Computed values

compound; system; functional; ¹⁴N Fermi contact hyperfine constant [MHz]; axial part b of the ¹⁴N hyperfine interaction (A∥ = a_iso + 2b) [MHz]; ¹⁴N NQCC [MHz]; net spin within the atom's Voronoi cell [electrons]
AlN; vacancy-Y pair (Va_Al–Y_Al), charge -2, spin 1/2, about Cs symmetry, nucleus: N with 4 Al at 1.88 to 1.91 Å, 2.88 Å from the atom with the most spin, mean of 2 alike; DD-PBE0 on HSE06 geometries; 3.56; 1.77; -0.07; 0.029